Computed values

r2SCAN on r2SCAN+rVV10 geometries run on phosphosilicate glass with one P to eight Si (modelled as Si32P4O74), reaction Si-O + CH3OH → Si-OCH3 + H-O of one molecule with one Si-O bond, at one 1.62 Å bond picked as typical, with the attacked Si bonded to 4 O, and the leaving O to 2 Si at an angle of 131° to the bond (remark: the same calculation in r2SCAN+rVV10 missed its lab check on reaction energies; the glass is a bond-switching model) finished: ΔEr with respect to the isolated gas molecule and the empty glass host (exothermic if < 0) = 0.94 eV
ωB97M-V/SMD//B3LYP-D4 with no outer waters run on aqueous-phase [Ta(C2H4O2)(OH)4]−, distorted octahedral, singlet, ligand bound by 2 alcohol O; ligand, in any protonation state: ethylene glycol finished: lowest Wiberg bond order from Ta to the ligand's alcohol O = 0.74, highest Wiberg bond order from Ta to the ligand's alcohol O = 0.75, WBI_min(Ta–OH) = 0.70, largest Wiberg index between tantalum and any coordinated OH⁻ = 0.77